InP (F-43m), ordered alloy with N on 1 of 8 P sites, neutral In8P7N cell of symmetry F-43m, in tension along [111], other stresses relaxed
functional: DFT-PBEsol
Cauchy stress at 11.2% tensile strain: 10.6 GPa
Cauchy stress at 11.6% tensile strain: 10.6 GPa

ZrN (Fm3̄m), strained along the (110) plane normal, no lateral cell relaxation
functional: RPBE
remark: past the first instability in r2SCAN
Cauchy stress at 18% tensile strain: 40.2 GPa
Cauchy stress at 21% tensile strain: 42.2 GPa
Cauchy stress at 24% tensile strain: 43.2 GPa
Cauchy stress at 27% tensile strain: 43.4 GPa
Cauchy stress at 30% tensile strain: 43.2 GPa
Cauchy stress at 33% tensile strain: 42.7 GPa

Mo (Im-3m), ordered alloy with Ir on 1 of 16 Mo sites, neutral Mo15Ir cell of symmetry Pm-3m, in tension along [100], other stresses relaxed
functional: DFT-PBEsol
Cauchy stress at 12.5% tensile strain: 23.0 GPa
Cauchy stress at 15% tensile strain: 19.8 GPa

V₂AlC (P6₃/mmc), MAX-phase structure under uniaxial tensile stress along [101̄0], lateral and shear stresses relaxed to zero
functional: RPBE
Cauchy stress at 30% tensile strain: 27.6 GPa
Cauchy stress at 32.5% tensile strain: 27.2 GPa